Within RPBE, the (111) face of LaRu2C2 (Fddd, #70) is found to have a dissociative adsorption barrier of gas-phase CO (RPBE) of 0.16 eV, a dissociation barrier of adsorbed CO (RPBE) of 1.67 eV, a DFT-RPBE transition state energy for dissociative chemisorption of CO of 0.16 eV, a RPBE E_ads(CO, molecular) of -1.51 eV and a final-state energy EFS for CO dissociation (adjacent fragments, RPBE) of -1.06 eV.
Within RPBE, the (100) face of NdNi4In (F-43m, #216) (remark: on (100), with the saddle 0.02 eV below the gas) is found to have a dissociative adsorption barrier of gas-phase CO (RPBE) of 0.00 eV.
The (11-1) surface of ScNi3Ru3P4 (Pm) was studied in RPBE, where its dissociative adsorption barrier of gas-phase CO (RPBE) equals 0.25 eV, its dissociation barrier of adsorbed CO (RPBE) equals 2.10 eV, its DFT-RPBE transition state energy for dissociative chemisorption of CO equals 0.25 eV, its RPBE E_ads(CO, molecular) equals -1.85 eV and its final-state energy EFS for CO dissociation (adjacent fragments, RPBE) equals -0.78 eV.
Within RPBE, the (0001) surface of WFeP2 (P63/mmc) is found to have a dissociative adsorption barrier of gas-phase CO (RPBE) of 1.37 eV, a dissociation barrier of adsorbed CO (RPBE) of 3.12 eV, a DFT-RPBE transition state energy for dissociative chemisorption of CO of 1.37 eV, a RPBE E_ads(CO, molecular) of -1.76 eV and a final-state energy EFS for CO dissociation (adjacent fragments, RPBE) of -0.40 eV.